We ran WC on Cd<sub>5</sub>Be<sub>3</sub>S<sub>7</sub>Te (space group Cm) and found that its electron effective mass is 0.19 m_e.